Computed values

| Formula | Space group | Functional | Bulk modulus [GPa] |
|---|---|---|---|
| trigonal Co4Ni3Cu3 | P3m1, trigonal | EAM (force field) | 150 |